First-principles data

- MgCdZn2O4 (P3m1), neutral O vacancy (next to 1 Mg and 3 Zn), 32-atom cell, from the pure elements: MACE-MPA-0 (machine-learned potential) energy of formation 4.62 eV
- Al4P3As (010) (Cm), 3.9 Å thick film: DFT (PBEsol) average distance from each atom to its closest neighbor 2.311 Å, separation of the film's two opposite outermost atomic planes 2.663 Å, minimum atomic pair distance r_min 2.293 Å
- InGa2AlO6 (Cm): DFT (PBE) unit-cell parameter a 12.59 Å, length of lattice vector b 3.128 Å, unit-cell parameter c 5.978 Å
- In2Al8P5SbAs4 (Cm): DFT (r2SCAN) average distance from Sb to its 4 nearest neighbors 2.632 Å, average distance from As to its 4 nearest neighbors 2.491 Å
- Nb (311), 4.0 Å thick film: DFT (PBEsol) near-Fermi-level density of states (DOS, window half-width ≈ 0.2 eV) 1.329 states/eV per atom
- VNiSi (F-43m): DFT (PBEsol) cell volume per atom 13.3 Å3/atom
- LiCdSn (11-20) (P63/mmc), 7.2 Å thick film: DFT (PBEsol) surface energy per unit area 0.55 J/m²
- Y7ScIn4N12 (I4/mmm): r2SCAN+rVV10 cell volume per atom 13.7 Å3/atom
- Mg4S2SeTe (Imma): hybrid DFT (HSE06) computed widest band gap in the vicinity of the Fermi level 1.526 eV, computed HOMO-LUMO energy gap ΔE_HL 1.526 eV
- PbCdI4 (P2/m): MACE-MPA-0+D3(BJ) (machine-learned potential) (remark: without LO-TO splitting) top zone-centre optical mode 120 cm^-1
- Hf3Si3N8 (Imm2): DFT (PBEsol) calculated density 7.802 g cm⁻³, average distance from each atom to its closest neighbor 1.871 Å, unit-cell parameter a 5.707 Å, length of lattice vector b 6.184 Å, unit-cell parameter c 8.825 Å, average distance from Hf to its 4 nearest neighbors 2.106 Å
- InAlO3 (R3c): PBE+D3 (remark: doubtful: it includes the strain energy of another functional's geometry) formation enthalpy -2.28 eV per atom
- GaAlO3 (R-3): DFT (PBE) formation enthalpy -2.41 eV per atom
- Ti2Cl3Br3, Sn_Ti in a sheet, 1 out of 8: DFT (PBE) total spin moment m_s of the cell 6 Bohr magnetons, maximum local spin moment 0.788 Bohr magnetons
- Hf3SSe5 (Cm), sheet, 2 layers: PBE+D3(BJ) computed bandgap energy 0.49 eV
- TaSnSe4 (P-3m1), As_Se (next to 3 Ta), dopant: As, 25%: vdW-DF2 near-Fermi-level density of states (DOS, window half-width ≈ 0.4 eV) 0.288 states/eV per atom